Calculated properties

the V-Sn compound VSn (#191) was studied in PET-OMat-S (machine-learned potential), where its volume per atom equals 20 Å³ per atom. Within optB88-vdW, MgZn2Ir (Fm-3m) is found to have a volume per atom of 15 Å³ per atom. the Hf-Ni-Cu compound HfNi2Cu3 (#65) was studied in HSE, where its volume per atom equals 13 Å³ per atom. Within HSE, InGa2AsSb2 (#44) is found to have a volume per atom of 29 Å³ per atom. CdNaTeI (#160) was studied in GGA-PBEsol, where its volume per atom equals 31 Å³ per atom. TiTaNb6 (Amm2) was studied in r²SCAN, where its volume per atom equals 18 Å³ per atom. calcium dioxide (#63) was studied in GGA-PBEsol, where its volume per atom equals 14 Å³ per atom. La2PdCuGe2 (lanthanum palladium copper germanide) (#187) (at 3 GPa) was studied in r2SCAN+SOC, where its volume per atom equals 22 Å³ per atom. Within GGA-PBEsol, Pb2CdS3 (lead cadmium sulfide) (#71) is found to have a volume per atom of 24 Å³ per atom. Cd6S2Se3Te (#156) was studied in r2SCAN+rVV10, where its volume per atom equals 28 Å³ per atom. Within r2SCAN-L, Ca4YScSe6 (C2/m) is found to have a volume per atom of 24 Å³ per atom. Within GGA-PBEsol, CaCsBrCl2 (#127) is found to have a volume per atom of 32 Å³ per atom.